crystal; case; theory; remark; common logarithm of the forward reaction rate coefficient (per second, from the adsorbed state) at 250 °C
amorphous SiO2 with 4.1 OH/nm²; "reaction [C4H7O2]* + Ru(tmm)(CO)3 → [C4H7O2]Ru(tmm)(CO)2* + CO (Ru(tmm)(CO)3 = tricarbonyl(trimethylenemethane)ruthenium) at a full inhibitor layer of butanoic acid (bound by nPrCOOH + OH* → C4H7O2* + H2O; 3.4 per nm²), 1.45 nm² slab cell, gas phase at 10 Pa"; transition-state theory on ωB97M-V//r2SCAN+rVV10; "not checked against measurements; an unconfirmed saddle; one patch of a glass that a learned potential made; the slab has a lower form; with estimated vibrations"; -5.4